Calculated properties

We ran GGA-PBEsol on a two-dimensional crystal of GeSe (ε_biax = +2% in plane) and found that its lowest zone-center optical phonon frequency (negative if imaginary) is 70.66 cm-1.